Simulation summary

We ran DFT-r2SCAN on RaCrS3 (P63/mmc) and found that its states at Fermi level with spin-orbit coupling is 0.96 per eV per atom.
When Mn2Pt9Sn (P4/mmm, #123) is calculated with DFT-r2SCAN, the states at Fermi level with spin-orbit coupling is 0.70 per eV per atom.